Calculations on N on O's site in amorphous Ga-Zn oxide (Ga:Zn = 2:1) (at an O site originally bonded to Ga at 1.81 Å, Ga at 1.88 Å, Zn at 1.99 Å) with DD-PBE0 (remark: a learned potential made the glass; not checked against measurements, and a related check on crystals missed; a single hole may be bound too weakly; one site in one model) yield an Ec − ε(+/0) of 2.34 eV, an Ec − ε(0/-) of 1.49 eV, an ε(+/0) − Ev of 2.32 eV and an ε(0/-) − Ev of 3.17 eV.
Calculations on the etch step (*NH)2(*O)SiF + H2O(g) → (*NH)2SiF(OH) + *OH (H2O breaking the Si-O back bond; NH in place of two of the site's O neighbours) on α-cristobalite SiO₂ cut along the (101) plane and hydroxylated to 4.9 Q³ Si–OH groups per nm² (1.63 nm² cell) with transition-state theory on rev-vdW-DF2//r²SCAN+rVV10 (remark: r2SCAN+rVV10 missed its lab check on barriers) yield a log10(r/s⁻¹) for barrier crossing per vacant site from the gas at 1 Torr and 25 °C of -17.9, a log10(r/s⁻¹) for barrier crossing per vacant site from the gas at 1 Torr and 250 °C of -9.5, a log10(r/s⁻¹) for barrier crossing per vacant site from the gas at 1 Torr and 600 °C of -4.9, a log10 of the rate constant in s⁻¹ for reaction from the adsorbed state at 25 °C of -17.5, a log10 of the rate constant in s⁻¹ for reaction from the adsorbed state at 250 °C of -4.9 and a log10 of the rate constant in s⁻¹ for reaction from the adsorbed state at 600 °C of 1.8.
Calculations on the Si_N–V_N complex in beta-silicon nitride (charge +1, spin 1/2, on the N site with 3 Si at a mean 1.73 Å and the N site with 3 Si at a mean 1.74 Å, about C1 symmetry, nucleus: Si with 4 N at 1.72 to 1.74 Å, 5.93 Å from the atom with the most spin) with DD-PBE0 on HSE06 geometries (remark: the isotropic part lacks core polarization) yield an isotropic hyperfine constant a(²⁹Si) of -22.2 MHz and an A_dip(²⁹Si) (A∥ = A_iso + 2A_dip) of -1.91 MHz.
With HSE06 on r²SCAN geometries, we obtain for an O atom (bonded to 3 In and 1 Zn; 3.85 Å from the defect) at an O vacancy (charge 0; the missing O was bonded to 4 In; nearest metals In at 2.0 Å, In at 2.1 Å, In at 2.5 Å, In at 2.5 Å and Ga at 3.5 Å) in low-density a-InGaZnO₄ (ρ = 5.53 g/cm³) (remark: such values missed their lab check; a learned potential made the glass) a C_Q(¹⁷O) of 0.91 MHz.